We ran r2SCAN+SOC on WO3 (Pbcm) and found that its Seebeck coefficient S of the undoped material at 900 K is -573 μV K⁻¹.
When ordered Mg0.5Hg0.25Cd0.25Se (I-42m, tetragonal) is calculated with r2SCAN+SOC, the Seebeck coefficient S of the undoped material at 900 K is -602 μV K⁻¹.